Calculated properties

the aqueous-phase Si-H cleavage reaction between HF and the Si(SiH3)2(OH)-H cluster representing silicon (3 further explicit waters, etchant at 1 mol/L, associative path) was studied in DLPNO-CCSD(T)/CBS//B3LYP-D4 plus ωB97M-V/SMD solvation (remark: this method missed its lab check; in ωB97M-V/SMD it lies below a neighboring minimum, so is no barrier from that side), where its Gibbs activation energy ΔG‡ of TS1 measured from the separate reactants (2 H transfers with formation of the Si-F bond, 25 °C) equals 75.2 kJ mol⁻¹.
Li-Zr co-doped wurtzite GaN with 12.5% Li and 25% Zr on the cation sites (stress-free, one quasi-random Ga30Zr12Li6N48 cell, single domain) was studied in LDA (remark: not checked against measurements), where its second-order elastic constant C11 equals 251 GPa, its second-order elastic constant C12 equals 125 GPa, its second-order elastic constant C13 equals 109 GPa, its second-order elastic constant C33 equals 179 GPa and its second-order elastic constant C44 equals 72 GPa.
Ga,Sc-codoped polar orthorhombic (Pca2_1) ZrO2 with Ga on 6.25% and Sc on 6.25% of the cation sites and compensating vacancies on 3.12% of the O sites (stress-free, one quasi-random Zr28Ga2Sc2O62 cell, lowest unconstrained path found for polarization reversal in 32 formula units) was studied in r²SCAN (remark: not checked against measurements; the polar phase is strongly distorted), where its switching barrier Eb equals 44.3 meV per formula unit.
Within r²SCAN, Y_Ir at the (111) CTB in Ir (iridium) [Fm-3m] (remark: this method missed its lab check; the reference site may not be converged) is found to have a Δγ per 1% of sites (dilute random solution estimate) of -10.5 mJ/m².
Within scalar-relativistic CCSD(T), the isolated neutral Mn–Ni diatomic system (lowest electronic state found, relative to the separate atoms) (remark: not checked against measurements) is found to have a two-body interaction energy at 1.3 Å separation of 15.40 eV and a two-body interaction energy at 2 Å separation of -0.349 eV.
the formation of surface-bound ethylcyclopentadienyl and SiI2 from adsorbed cyclo[C(CH2CH3)(SiI2)CHCHCHCH] on the Si termination of NiSi2(111) was studied in harmonic transition-state theory on optB88-vdW//rev-vdW-DF2 (remark: the same calculation in rev-vdW-DF2 missed its lab check on barriers; a reactant or product has no intact minimum), where its log10 k_fwd (s⁻¹) at 200 °C equals 5.9, its log10 k_fwd (s⁻¹) at 300 °C equals 7.4 and its log10 k_fwd (s⁻¹) at 400 °C equals 8.5.
Within r²SCAN, Be_Mo in bcc molybdenum (remark: the same calculation in PBEsol missed its lab check) is found to have a triply degenerate eigenvalue of the elastic dipole tensor (> 0 for dilatation of the crystal) of -8.5 eV.
Within r²SCAN+rVV10, the band of the Ge-O stretch of OH bonded to Ge (2 modes per cell) at the reacting site before the step O-H* + Hf(NMe2)4 → O-Hf(NMe2)3* + HNMe2 on Ge(100)-(2×1), with one OH and one H on each dimer, and every OH on the same side of the row (1.3 nm² cell) is found to have an average bond length for the stretching mode of 1.805 angstrom and an interatomic force constant along the bond axis, from the Cartesian Hessian of 18.8 eV/Å².
A Ga atom (bonded to 4 O; 3.93 Å from the defect) at an O vacancy (charge 0; the missing O was bonded to 2 Ga and 1 Zn; nearest metals Ga at 1.3 Å, Zn at 1.9 Å, Ga at 2.5 Å, Ga at 3.1 Å and Zn at 3.4 Å) in InGaZnO4 in the amorphous state was studied in r²SCAN (remark: such values missed their lab check; a learned potential made the glass), where its C_Q(⁷¹Ga) equals -11.1 MHz and its asymmetry ηQ of the quadrupole coupling tensor equals 0.20.
In–N bond scission in In(OH)F(H2O)-NHIn(OH)2(H2O), a molecular model of InN, via acidic hydrolysis with H3O⁺ in water (3 further explicit waters, etchant at 1 mol/L, hydrolysis) was studied in ωB97M-V/SMD//B3LYP-D4 (remark: this method missed its lab check; the metal has fewer neighbors than in many solids, so may react far more easily than its film; the metal may hold too few waters; ωB97M-V's barriers on metals are below measured ones; forms with a further bridge, which can be much lower, were left out), where its gas-phase electronic energy term in the Gibbs free energy barrier ΔG‡ at 25 °C equals 112.3 kJ mol⁻¹, its continuum solvation component of the Gibbs free energy barrier at 25 °C equals -32.7 kJ mol⁻¹, its zero-point vibrational energy (ZPVE) contribution to the Gibbs energy of activation at 25 °C equals -5.3 kJ mol⁻¹, its thermal enthalpy component of the free energy barrier at 25 °C equals -2.0 kJ mol⁻¹ and its -TΔS term in the Gibbs free energy barrier at 25 °C equals 3.5 kJ mol⁻¹.
C_i in beta-silicon carbide (3C polytype, charge +1, spin 1/2, about D2 symmetry, nucleus: Si with 4 C at 1.87 to 1.90 Å, 3.08 Å from the atom with the most spin, mean of 4 alike) was studied in HSE, where its spin density integrated over the atom's Voronoi cell equals 0.001 electrons.
Within HSE, tetragonal P42/nmc ZrO2 with Lu and Nb substituting 3.12% and 3.12% of the cations, respectively (stress-free, one quasi-random Zr30LuNbO64 cell) (remark: not checked against measurements) is found to have an average high-frequency dielectric constant ε∞ of 4.74.
Within HSE06-D3(BJ)//r²SCAN+rVV10 with a ωB97M-V cluster correction, the etch step (*Si)Si(OH)3 + H2O(g) + NH3(g) → *SiH + NH3(g) + Si(OH)4(g) (H2O breaking the last Si-Si back bond, with NH3 as the proton's relay; once the site has reacted with 2 H2O) on H-covered Si(111) with one adatom bound to each topmost Si (1.15 nm² cell) (remark: r2SCAN+rVV10 missed its lab check on barriers; a higher saddle may lie on the way; may include the relief of strain in an etched pit) is found to have a ΔE‡_rev (adsorbed products → TS) of 1.97 eV.
Within HSE, Ge_ads on free-standing monolayer puckered GeS (remark: not checked against measurements) is found to have a formation energy when neutral (from diamond-structure Ge) of 1.62 eV, a formation energy at q = 0 under germanium-rich conditions of 1.62 eV and a formation energy at q = 0 under sulfur-rich conditions of 2.07 eV.
Within HSE06 on r²SCAN geometries, an O vacancy (charge +1; the missing O was bonded to 1 In and 3 Ga; nearest metals Ga at 1.8 Å, Ga at 1.8 Å, Ga at 2.3 Å, In at 2.8 Å and Ga at 3.1 Å) in amorphous In-Ga-O with In:Ga = 1:2 (remark: not checked against measurements; a learned potential made the glass; this form is never the stable one in HSE06) is found to have a standard deviation of the full EPR spectrum due to In, Ga and H hyperfine splittings of 88.3 mT, a standard deviation of the complete electron paramagnetic resonance line shape from hyperfine coupling to all indium, gallium and hydrogen nuclei but the single largest contributor of 18.2 mT and an effective fraction of the ~180-atom cell over which the spin is delocalised (participation ratio) of 0.031.
Within harmonic transition-state theory on optB88-vdW//rev-vdW-DF2, the reaction RuO(cymene)* → RuO* + cymene* on Ru(10-15) (cymene: p-cymene) (remark: the same calculation in rev-vdW-DF2 missed its lab check on barriers; a bond is so stretched that an adsorbate may be little more than its pieces; the path may not begin at the reactant's pose) is found to have a log10 k_fwd (s⁻¹) at 200 °C of 11.6, a log10 k_fwd (s⁻¹) at 300 °C of 11.9 and a log10 k_fwd (s⁻¹) at 400 °C of 12.1.